Simulation summary

* AlLaO<sub>6</sub>SrTi (Pmmm, no. 47): HSE06 calculated band gap E<sub>g</sub> 3.98 eV
* L10 AlMn: r2SCAN net transport spin polarization along the majority-spin direction 0.00 %, minimum directional plasma frequency 3.32 eV, maximum plasma frequency over all directions 5.44 eV, bulk resistivity times mean free path, ρ<sub>0λ</sub> 15.2 10⁻¹⁶ Ω m², minimum ρλ over the transport axes 9.4 10⁻¹⁶ Ω m², resistivity times electron mean free path along the axis where the product is largest 22.2 10⁻¹⁶ Ω m²
* GeOsRu<sub>3</sub>Si<sub>3</sub>(100) slab (P2<sub>1</sub>, no. 4): r2SCAN (remark: on (100), nearest to Os) r2SCAN final-state (FS) energy of CH<sub>4</sub> split into neighbouring adsorbates -0.08 eV
* Co<sub>2</sub>Ir<sub>5</sub>Mn (Amm2, no. 38): r2SCAN atomic volume 13.4 Å³/atom
* WMoO6 (P-6): r2SCAN B<sub>0</sub> 44 GPa
* GeTc(111) slab (P2<sub>1</sub>3, no. 198): r2SCAN surface formation energy 2.03 J/m^2
* As<sub>2</sub>Hf (Pnma, no. 62), H at an interstitial site (H<sub>i</sub>): r2SCAN change in total magnetization of the cell upon insertion of one H atom 0.00 Bohr magnetons
* CeO<sub>6</sub>OsRa<sub>2</sub> (P6<sub>3</sub>/mmc, no. 194): r2SCAN ΔH<sub>f</sub> -2.65 eV/atom
* GaMg<sub>2</sub>O<sub>6</sub>Sb (R3, no. 146), ion: Cu, by: interstitial, directions: 1: HSE06 (on a learned potential's structures, which DFT didn't relax again where its forces were small, with any size correction from that potential's own relaxations, and in HSE06's lattice) (remark: here with no correction for the supercell's size) HSE06-calculated migration energy E<sub>m</sub> of Cu_i along the easiest route 0.89 eV
* NO<sub>2</sub>TaTi<sub>2</sub>(10-11) slab (P3<sub>1</sub>21, no. 152): r2SCAN WF 3.71 eV
* n = 2 Ruddlesden–Popper O<sub>7</sub>Sr<sub>3</sub>Ti<sub>2</sub>, Cu at an interstitial site (Cu<sub>i</sub>): the study of a defect (r²SCAN, against HSE06's band edges) defect formation energy at mid-gap under the most favorable growth conditions 2.17 eV, formation energy of interstitial Cu at mid-gap, referenced to elemental Cu 2.17 eV
* S<sub>9</sub>V<sub>5</sub> (C2/m, no. 12): r2SCAN magnetization M 0.50 μB/atom